Computed values

Compound, Space group, Theory, Result
IrZn6, Cmmm, r2SCAN, interband part of Im ε(ω) at a photon energy of 0.5 eV 39; interband part of Im ε(ω) at a photon energy of 0.75 eV 37; interband part of Im ε(ω) at a photon energy of 1 eV 30; interband part of Im ε(ω) at a photon energy of 1.25 eV 23; interband part of Im ε(ω) at a photon energy of 1.5 eV 17; interband part of Im ε(ω) at a photon energy of 2 eV 12
Mg4CuAu2, R-3m, r2SCAN, interband part of Im ε(ω) at a photon energy of 3 eV 7.1; interband part of Im ε(ω) at a photon energy of 5 eV 3.5
Ca5Mg, Cmmm, r2SCAN, interband part of Im ε(ω) at a photon energy of 0.5 eV 71; interband part of Im ε(ω) at a photon energy of 0.75 eV 26; interband part of Im ε(ω) at a photon energy of 1 eV 18; interband part of Im ε(ω) at a photon energy of 1.25 eV 13; interband part of Im ε(ω) at a photon energy of 1.5 eV 9.7; interband part of Im ε(ω) at a photon energy of 2 eV 4.2
MgPd3Al9, C2/m, r2SCAN, interband part of Im ε(ω) at a photon energy of 0.5 eV 102; interband part of Im ε(ω) at a photon energy of 0.75 eV 81; interband part of Im ε(ω) at a photon energy of 1 eV 62; interband part of Im ε(ω) at a photon energy of 1.25 eV 52; interband part of Im ε(ω) at a photon energy of 1.5 eV 41; interband part of Im ε(ω) at a photon energy of 2 eV 33
LiZrP, I4/mmm, r2SCAN, interband part of Im ε(ω) at a photon energy of 0.5 eV 11; interband part of Im ε(ω) at a photon energy of 0.75 eV 16; interband part of Im ε(ω) at a photon energy of 1 eV 23; interband part of Im ε(ω) at a photon energy of 1.25 eV 28; interband part of Im ε(ω) at a photon energy of 1.5 eV 23; interband part of Im ε(ω) at a photon energy of 2 eV 13
Hf2ZnP, P21/m, r2SCAN, interband part of Im ε(ω) at a photon energy of 3 eV 14; interband part of Im ε(ω) at a photon energy of 5 eV 10
Ag4Au8Ga, Pmm2, r2SCAN, interband part of Im ε(ω) at a photon energy of 3 eV 5.3; interband part of Im ε(ω) at a photon energy of 5 eV 4.5
CaPd2Si3, C2/m, r2SCAN, interband part of Im ε(ω) at a photon energy of 3 eV 11; interband part of Im ε(ω) at a photon energy of 5 eV 7.1
YMoGe, Pnma, r2SCAN, interband part of Im ε(ω) at a photon energy of 3 eV 15; interband part of Im ε(ω) at a photon energy of 5 eV 8.8
Nb5Mo4Zn, P4/mmm, r2SCAN, interband part of Im ε(ω) at a photon energy of 0.5 eV 124; interband part of Im ε(ω) at a photon energy of 0.75 eV 72; interband part of Im ε(ω) at a photon energy of 1 eV 46; interband part of Im ε(ω) at a photon energy of 1.25 eV 42; interband part of Im ε(ω) at a photon energy of 1.5 eV 35; interband part of Im ε(ω) at a photon energy of 2 eV 28
Sc8As3PS3, R-3m, r2SCAN, interband part of Im ε(ω) at a photon energy of 3 eV 9.1; interband part of Im ε(ω) at a photon energy of 5 eV 7.0
Ca2ScPd4Sn3, P-4m2, r2SCAN, interband part of Im ε(ω) at a photon energy of 3 eV 7.4; interband part of Im ε(ω) at a photon energy of 5 eV 6.5